First-principles data

B3LYP predicts that monoclinic Sn₁₂Ge₁₁SeO₄₈ (No. 10) has a computed VBM–CBM gap of 2.52 eV.
DFT-HSE06 gives Ba5PtSe4 (I4/m) a computed VBM–CBM gap of 3.07 eV.
r2SCAN+rVV10 gives tetragonal Ba₇SrTi₈O₂₄ (No. 107) a computed VBM–CBM gap of 2.24 eV.
r2SCAN+rVV10 gives hexagonal In₂Se (No. 194) a computed VBM–CBM gap of 0.00 eV.
DFT-HSE06 predicts that hexagonal Ba₅Ru₂O₁₀ (No. 194) has a computed VBM–CBM gap of 2.34 eV.
DD-RSH-CAM with spin-orbit coupling predicts that orthorhombic RbAg₂TaSe₄ (No. 23) has a computed VBM–CBM gap of 1.59 eV.
HSE06+D3 predicts that orthorhombic Sb₂TeSe₂ (No. 62) has a computed VBM–CBM gap of 0.95 eV.
DFT-r2SCAN predicts that triclinic Cu₂Th₃S₇ (No. 1) has a computed VBM–CBM gap of 1.84 eV.